{"compound": "am-Ga₂O₃", "system": "O atom (bonded to 3 Ga at 1.87 to 1.93 Å), defect-free, quenched sample 7", "method": "r2SCAN with semicore states", "remark": "such values missed their lab check; a learned potential made the glass", "NQCC C_Q for ¹⁷O [MHz]": 5.11}
{"compound": "amorphous In-Zn oxide (In:Zn = 2:1)", "system": "O atom (bonded to 4 In at 2.12 to 2.55 Å), defect-free, quenched sample 6", "method": "LAK on r2SCAN geometries", "remark": "such values missed their lab check; a learned potential made the glass", "NQCC C_Q for ¹⁷O [MHz]": 1.81}
{"compound": "amorphous In-Ga-Zn-O (In:Ga:Zn = 3:1:1)", "system": "O atom (bonded to 2 In and 2 Zn; to 2 In and 1 Zn without the defect; 2.71 Å from the defect) at interstitial H (charge -1; as a hydroxyl; nearest metals Zn at 2.4 Å, In at 2.6 Å, Ga at 2.6 Å, In at 2.7 Å and In at 2.9 Å)", "method": "DFT-r2SCAN", "remark": "such values missed their lab check; a learned potential made the glass; metals trap two of the electrons, and in HSE06 such forms are almost never as stable as charge +1; includes a lasting rearrangement of the glass", "NQCC C_Q for ¹⁷O [MHz]": -2.11, "quadrupole asymmetry parameter η": 0.64}
{"compound": "amorphous In-Ga-Zn-O (In:Ga:Zn = 1:4:1)", "system": "O atom (bonded to 1 In, 2 Ga and 1 Zn; 2.73 Å from the defect) at an O vacancy (charge 0; the missing O was bonded to 1 In, 1 Ga and 1 Zn; nearest metals In at 2.3 Å, Zn at 2.3 Å, Ga at 2.6 Å, Ga at 2.6 Å and Zn at 3.2 Å)", "method": "DFT-r2SCAN", "remark": "such values missed their lab check; a learned potential made the glass; it may ionize in a larger cell; includes a lasting rearrangement of the glass", "NQCC C_Q for ¹⁷O [MHz]": -1.88, "quadrupole asymmetry parameter η": 0.58}
{"compound": "amorphous In-Ga oxide (In:Ga = 1:2)", "system": "O atom (bonded to 1 In and 2 Ga; 3.22 Å from the defect) at interstitial H (charge -1; as H on metal; nearest metals In at 1.8 Å, Ga at 1.9 Å, Ga at 2.6 Å, In at 2.7 Å and Ga at 3.2 Å)", "method": "LAK on r2SCAN geometries", "remark": "such values missed their lab check; a learned potential made the glass; usually not the lowest form at this charge", "NQCC C_Q for ¹⁷O [MHz]": 3.73}
{"compound": "amorphous In-Ga-O with In:Ga = 2:1", "system": "O atom (bonded to 3 In and 1 Ga at 1.90 to 2.31 Å), defect-free, quenched sample 5", "method": "r2SCAN with semicore states", "remark": "such values missed their lab check; a learned potential made the glass", "NQCC C_Q for ¹⁷O [MHz]": -2.42}
{"compound": "amorphous In-Ga-Zn-O (In:Ga:Zn = 1:3:6)", "system": "O atom (neighbours Zn at 1.93 Å (which has 4 O), Zn at 1.97 Å (4 O), Zn at 1.98 Å (3 O), Zn at 2.01 Å (3 O); 1.94 Å from the defect) at an O vacancy with one H 4.2 Å away (charge -1; as H on metal; the missing O was bonded to 1 Ga and 3 Zn; the metals nearest to the vacant site are Zn at 1.4 Å, Zn at 1.4 Å, Zn at 1.6 Å, Zn at 3.4 Å and Zn at 3.4 Å)", "method": "DFT-r2SCAN", "remark": "such values missed their lab check; a learned potential made the glass; metals trap two of the electrons, and in HSE06 such forms are almost never as stable as charge +1; the sign means little, as η is near 1", "NQCC C_Q for ¹⁷O [MHz]": -2.18, "quadrupole asymmetry parameter η": 0.91}
{"compound": "amorphous Ga-Zn-O with Ga:Zn = 1:1", "system": "O atom (bonded to 2 Ga and 1 Zn; 2.90 Å from the defect) at an O vacancy holding one H (charge +1; as H on metal; the missing O was bonded to 2 Ga and 1 Zn; nearest metals Ga at 1.8 Å, Zn at 2.1 Å, Ga at 2.8 Å, Zn at 2.9 Å and Ga at 3.2 Å)", "method": "LAK on r2SCAN geometries", "remark": "such values missed their lab check; a learned potential made the glass", "NQCC C_Q for ¹⁷O [MHz]": 5.65}
{"compound": "amorphous Ga-Zn-O with Ga:Zn = 2:1", "system": "O atom (bonded to 2 Ga and 1 Zn at 1.84 to 2.04 Å), defect-free, quenched sample 7", "method": "LAK on r2SCAN geometries", "remark": "such values missed their lab check; a learned potential made the glass", "NQCC C_Q for ¹⁷O [MHz]": 4.98}
{"compound": "amorphous In-Zn-O with In:Zn = 5:1", "system": "O atom (bonded to 2 In and 1 Zn; 3.48 Å from the defect) at interstitial H (charge -1; as H on metal; nearest metals In at 1.8 Å, In at 2.3 Å, In at 2.5 Å, In at 3.1 Å and In at 3.1 Å)", "method": "HSE06 on r2SCAN geometries", "remark": "such values missed their lab check; a learned potential made the glass; usually not the lowest form at this charge; includes a lasting rearrangement of the glass", "NQCC C_Q for ¹⁷O [MHz]": 4.63}
{"compound": "amorphous In-Ga-Zn-O (In:Ga:Zn = 1:1:4)", "system": "O atom (bonded to 1 Ga and 2 Zn; 3.73 Å from the defect) at interstitial H (charge +1; as a hydroxyl; nearest metals Zn at 2.4 Å, Ga at 2.4 Å, Zn at 2.6 Å, In at 2.7 Å and Ga at 3.3 Å)", "method": "DFT-r2SCAN", "remark": "such values missed their lab check; a learned potential made the glass; includes a lasting rearrangement of the glass", "NQCC C_Q for ¹⁷O [MHz]": 4.40, "quadrupole asymmetry parameter η": 0.10}
{"compound": "amorphous In-Zn oxide (In:Zn = 1:5)", "system": "O atom (bonded to 3 Zn; to 4 Zn without the defect; 1.61 Å from the defect) at interstitial H (charge +1; as a hydroxyl; nearest metals Zn at 2.3 Å, Zn at 2.4 Å, Zn at 2.6 Å, Zn at 2.7 Å and Zn at 2.8 Å)", "method": "DFT-r2SCAN", "remark": "such values missed their lab check; a learned potential made the glass; includes a lasting rearrangement of the glass", "NQCC C_Q for ¹⁷O [MHz]": 2.94, "quadrupole asymmetry parameter η": 0.85}
{"compound": "amorphous In-Ga-Zn-O (In:Ga:Zn = 1:1:2)", "system": "O atom (bonded to 3 Zn; 3.23 Å from the defect) at interstitial H (charge +1; as a hydroxyl; nearest metals Zn at 2.3 Å, Zn at 2.4 Å, Ga at 2.8 Å, Zn at 3.1 Å and Ga at 3.2 Å)", "method": "DFT-r2SCAN", "remark": "such values missed their lab check; a learned potential made the glass", "NQCC C_Q for ¹⁷O [MHz]": 5.38, "quadrupole asymmetry parameter η": 0.51}
{"compound": "amorphous In-Ga-Zn oxide (In:Ga:Zn = 2:3:1)", "system": "O atom (bonded to 3 In and 1 Ga; 3.68 Å from the defect) at interstitial H (charge -1; as H on metal; nearest metals Ga at 1.9 Å, In at 1.9 Å, Ga at 3.0 Å, Ga at 3.2 Å and Ga at 3.3 Å)", "method": "DFT-r2SCAN", "remark": "such values missed their lab check; a learned potential made the glass; usually not the lowest form at this charge; the sign means little, as η is near 1", "NQCC C_Q for ¹⁷O [MHz]": -3.41, "quadrupole asymmetry parameter η": 0.98}
{"compound": "amorphous In-Ga-O with In:Ga = 3:1", "system": "O atom (bonded to 4 In; 3.21 Å from the defect) at an O vacancy holding two H (charge +2; as one H on metal and a hydroxyl; the missing O was bonded to 4 In; nearest metals In at 2.2 Å, In at 2.2 Å, In at 2.2 Å, In at 2.7 Å and In at 3.8 Å)", "method": "LAK on r2SCAN geometries", "remark": "such values missed their lab check; a learned potential made the glass", "NQCC C_Q for ¹⁷O [MHz]": -1.84}
{"compound": "amorphous Ga-Zn-O with Ga:Zn = 5:1", "system": "O atom (bonded to 3 Ga; to 2 Ga without the defect; 2.51 Å from the defect) at an O vacancy (charge 0; the missing O was bonded to 3 Ga and 1 Zn; nearest metals Ga at 1.6 Å, Ga at 1.8 Å, Ga at 2.1 Å, Zn at 2.7 Å and Ga at 3.5 Å)", "method": "DFT-r2SCAN", "remark": "such values missed their lab check; a learned potential made the glass", "NQCC C_Q for ¹⁷O [MHz]": -4.60, "quadrupole asymmetry parameter η": 0.87}